Computed values

Crystal	Symmetry	Theory	Result
SrRh2O6	P-31m	r2SCAN	separation of the two highest valence bands in the VBM spin channel 0.00 eV
U2Re2C3	C2/m	r2SCAN	Bader volume averaged over U sites 17.9 Å^3; Bader volume averaged over Re sites 15.7 Å^3; Bader volume averaged over C sites 10.1 Å^3
Y4MgV3O12	P-1	r²SCAN+U	calculated Eg 0.71 eV
La6Zn2N	P21/c	r2SCAN	magnetic moment 0.11 Bohr magnetons per atom
EuMn2Sb2	P-3m1	r²SCAN+rVV10	rigidity modulus 28.1 GPa; E 70.4 GPa; Poisson ratio 0.25; crystallographic density Dx 6.29 g/cc; bulk modulus (K) 47.0 GPa; universal elastic anisotropy (AU) 0.57
half-Heusler LiGaSi	-	r2SCAN	conduction-band effective mass 0.30 m_e
AcOI (actinium oxide iodide)	P4/nmm	r²SCAN shifted to the HSE06 gap + SOC	RI at 589 nm (polarization ⊥ c) 2.16; c-axis refractive index at 589 nm 2.10
Ba2YAmO6	Fm-3m	r²SCAN shifted to the HSE06 gap	direct optical absorption onset E_onset at 10 μm⁻¹ 4.34 eV; direct absorption coefficient at 589 nm 0.00 per μm; limiting efficiency of a 0.5-micrometre-thick solar cell based on the direct absorption spectrum 1.0 %
C12H34Cl2N4O2P2Pt	P-1	r²SCAN+rVV10 shifted to the HSE06 gap	direct optical absorption onset E_onset at 1 μm⁻¹ 5.51 eV; calculated absorption onset relative to the band gap 0.04 eV; direct optical absorption onset E_onset at 10 μm⁻¹ 5.63 eV; direct absorption coefficient at 589 nm 0.00 per μm; limiting efficiency of a 0.5-micrometre-thick solar cell based on the direct absorption spectrum 0.0 %
Ni3TeO8	P2	r²SCAN+U	elastic stiffness C44 85.9 GPa; elastic stiffness C55 77.3 GPa; elastic stiffness C66 101 GPa; elastic stiffness C15 -19.4 GPa; elastic stiffness C25 -6.7 GPa; elastic stiffness C35 1.1 GPa
C2H6K3O8P	P-1	r²SCAN+rVV10	electron effective mass at 17° from the a axis 0.71 m_e; conduction-band effective mass at 20° to the b direction 0.88 m_e; electron effective mass along an axis tilted 21 degrees from [1−1−1] 1.1 m_e
Tl2FeTiO6	R3	r²SCAN+U	calculated band gap with SOC 0.00 eV